crystal; symmetry; system; functional; V/N [Å³/atom]
trigonal SrSiV2O8; No. 164; -; r²SCAN; 13.4
PtNb2Se6; C2/m; -; rev-vdW-DF2; 21.8
orthorhombic Ta-Al compound TaAl2; No. 62; -; r²SCAN; 16.0
YCu2O4; I41/a; -; r²SCAN; 10.9
monoclinic TiSn3S6Se2; No. 5; at p = 1 GPa; r²SCAN; 23.2
tetragonal Ta-Ni-Al compound TaNi4Al5; No. 123; (001)-plane biaxial strain: +1%; rMS-RPBEl; 12.9
rhombohedral Sc-Pd-Pt-Ga compound Sc4PdPt2Ga; No. 166; uniaxial [0001] strain of +1.5%; HSE06; 18.2
monoclinic ordered FeI2.5Br0.5; No. 8; -; r²SCAN+rVV10; 34.1